Simulation summary

[PBEsol + Landauer transport] C at the Σ3(110) twist GB in bcc Mo, interstitial occupancy, solute areal density of 1.19×10¹⁴ cm⁻² (remark: the same calculation in r2SCAN missed its lab check on pure metals' clean boundaries; may not be converged): ΔRA relative to the clean boundary = 0.028 fΩ m², RA = 0.769 fΩ m², average electron reflection coefficient = 47.9 %, area-normalized Landauer conductance = 0.6233 ×10¹⁵ S/m²
[HSE06 ΔSCF on r2SCAN geometries] amorphous In-Zn mixed oxide with a molar In-to-Zn ratio of 1:1, Zn atom (neighbours O at 1.85, 1.87 and 1.97 Å; nearest metal Zn at 2.98 Å; 2.33 Å from the defect) at an O vacancy (charge +2; the missing O was bonded to 2 In and 2 Zn; nearest metals Zn at 2.3 Å, In at 2.5 Å, In at 2.7 Å, Zn at 3.1 Å and Zn at 3.2 Å) (remark: not checked against measurements; a learned potential made the glass; without the cell's charged background, about 0.2 eV higher per unit of positive charge): Zn 2p core-level binding energy shift relative to the Zn average in the defect-free film = 0.91 eV
[optB88-vdW//rev-vdW-DF2] Ta(NH3)F* dissociation into TaF* + NH3* on the nitrogen-terminated (10-11) surface of ε-TaN (remark: this method puts whole depositions too far uphill): ΔrE for separately adsorbed species = -0.39 eV
[LDA on r2SCAN+rVV10 geometries] unsupported (110) nanosheet comprising 4 cationic layers of t-Hf0.5Zr0.5O2 (P42/nmc), indexing cell: 3.6 × 3.6 × 5.2 Å, ordering: alternate Hf/Zr planes, surfaces: bare, symmetry: constrained (remark: not checked against measurements; keeps its phase only while its symmetry is held): surface energy per unit area (mean of both faces) = 2.39 J m⁻², E − E(bulk monoclinic P21/c) = 1062.5 meV per cation, size of the vacuum-level shift from one face to the other = 0.00 eV